Simulation summary

r²SCAN gives V3Mn4Ge in #47 a vanadium 3d density of states at the Fermi energy per eV per vanadium atom of 0.26, a manganese 3d density of states at the Fermi energy per eV per manganese atom of 0.20, a germanium 4s density of states at the Fermi energy per eV per germanium atom of 0.043 and a germanium 4p density of states at the Fermi energy per eV per germanium atom of 0.19.
r²SCAN+rVV10 gives GaSnPo in R-3m a N(EF) with SOC of 0.04 per eV per atom.